compound; symmetry; case; theory; remark; result; observed
tetragonal cesium lead tribromide (CsPbBr₃); I4/mcm, #140; (100) surface, thickness t = 16.6 Å; PBE; -; ionization potential 5.90 eV; CsPbBr3 (Pnma): ionisation energy 5.91 eV (film, UPS)
monoclinic Si₂GeC; Pm, #6; -; r²SCAN; doubtful: it includes the strain energy of another functional's geometry; heat of formation 0.26 eV/atom; -